DFT results

| compound | symmetry | case | theory | remark | result | lab value |
|---|---|---|---|---|---|---|
| PbSiGe6 | No. 82 | - | LDA | - | volume 23 Å³/atom | - |
| Pb3CdSeTe3 | No. 38 | - | PBEsol | - | hole mass (harmonic mean over directions) 0.093 m_e; shear modulus (Hill average) 17.20 GPa; Young's modulus (Hill average) 43.66 GPa; Poisson's ratio (Hill average) 0.269; longitudinal speed of sound in a polycrystal 2.629 km/s | - |
| ZnTl2SnSb4 | No. 121 | - | MACE-MPA-0 (machine-learned potential) | - | elastic constant C44 17.62 GPa; Poisson's ratio (Hill average) 0.361; longitudinal speed of sound in a polycrystal 3.019 km/s; transverse speed of sound in a polycrystal 1.407 km/s; elastic Debye temperature 144.1 K | - |
| PbSnS2 | No. 59 | using the PbSnSe2 cell parameters | HSE06 | - | calculated band gap 0.9 eV | unstrained PbSnS2 (Pnma): optical gap = 1.05 eV |
| MgAl2GeN4 | No. 121 | - | PET-OMAD-S (machine-learned potential) | without LO-TO splitting | top optical phonon 706 cm-1 | - |
| V4GaSn | No. 123 | using the V4GaGe cell parameters | vdW-DF-cx | - | density of states within about 0.2 eV of the Fermi level 0.695 states/eV per atom | - |
| HfZrIn | No. 129 | - | HSE06 | - | density of states within about 0.2 eV of the Fermi level 0.650 states/eV per atom | - |
| NS2 | No. 204 | - | rVV10 | without LO-TO splitting | top optical phonon 1185 cm-1 | - |
| WPt2Cu | P4/mmm | - | EAM (force field) | - | shear modulus (Hill average) 47.88 GPa; Young's modulus (Hill average) 132.4 GPa; elastic constant C11 291.3 GPa; elastic constant C12 104.4 GPa; elastic constant C13 170.7 GPa; elastic constant C33 216.3 GPa | - |
| ScMgAlO4 | R3m | - | r²SCAN+rVV10 | - | calculated band gap 5.0 eV | - |
| LiFeF6 | R-3 | - | PET-OMat-S (machine-learned potential) | without LO-TO splitting | top optical phonon 609 cm-1 | - |
| HfFe4Pd | No. 216 | - | r²SCAN | - | lowest optical phonon at the zone centre (negative if imaginary) 120.7 cm⁻¹ | - |
| W2Mo2Si7Ge | I4mm | - | optB88-vdW | - | density of states within about 0.4 eV of the Fermi level 0.156 states/eV per atom | - |
| Al2B3As3Sb2 | No. 44 | - | r²SCAN | - | volume 19 Å³/atom | - |
| MgPb5SSe5 | P2/m | +4.5% biaxial strain in the (001) plane, other dimensions held | r²SCAN | without LO-TO splitting | top optical phonon 210 cm-1 | - |
| BaSrNi2Ru2Ge4 | No. 21 | - | HSE06 | - | energy of formation -0.5 eV/atom | - |
| Nb6RhNi | No. 200 | - | HSE06 | - | calculated band gap 0.0 eV | - |
| CaAgSeBr | No. 166 | - | r²SCAN+D3(BJ) | - | energy of formation -1.6 eV/atom | - |
| BeCuAuSiSe4 | No. 82 | - | LDA | doubtful: it includes the strain energy of another functional's geometry | energy of mixing from BeCu2SiSe4 and BeAu2SiSe4 in the I-42m structure 7.086 meV/atom | - |
| Mn6Zn2CN | Fm-3m | - | HSE06 | - | energy of formation -0.1 eV/atom | - |
| TaS4 | No. 124 | - | PBEsol | - | density 5.623 g/cm³; mean distance to the nearest neighbour 2.259 Å; lattice constant a 5.475 Å; lattice constant c 6.092 Å; mean distance from the S site to its 5 nearest neighbours 2.599 Å | - |
| AgTlTe | No. 187 | - | HSE06 | - | calculated band gap 0.1 eV | - |
| Rb3KS2 | P-4m2 | - | PBEsol | - | static permittivity 6 | - |
| InGaAl2P4 | No. 38 | ε_biax = +1% in the (001) plane | GFN1-xTB (tight binding) | - | volume 23 Å³/atom | - |
| TiVMo2N2 | No. 44 | - | vdW-DF3-opt2 | - | energy of formation -0.9 eV/atom | - |
| In4Bi | No. 164 | uniaxially strained by -1.6% along [1-100] | MACE-MPA-0 (machine-learned potential) | - | energy relative to the unstrained cell 0.201 meV/atom; uniaxial stress, positive in tension -0.123 GPa | - |
| Cu2HgBr3I | No. 1 | - | LDA | doubtful: it includes the strain energy of another functional's geometry | energy of formation -0.5 eV/atom | - |
| ScGa4N5 | I-4m2 | - | SCAN | - | hole mass (harmonic mean over directions) 0.734 m_e | - |
| strontium carbonate | No. 44 | - | MACE-MPA-0 (machine-learned potential) | - | energy of formation -2.4 eV/atom | SrCO3 (strontianite, Pnma): formation enthalpy = -1218.7 kJ/mol (298.15 K) |
| L12 PtNi3 | Pm-3m | +2% biaxial strain in the (110) plane, other dimensions held | AM05 | - | calculated band gap 0.0 eV | - |
| B6Sb5P | No. 157 | shear strain of +1.5% between the [11-20] and [0001] directions | PBEsol | doubtful | mean electronic relative permittivity 11.21; long-wavelength refractive index (mean over directions) 3.348 | - |
| nickel dioxide | No. 186 | ε_biax = -0.75% in the (0001) plane | HSE06+D3 | - | volume 10 Å³/atom | - |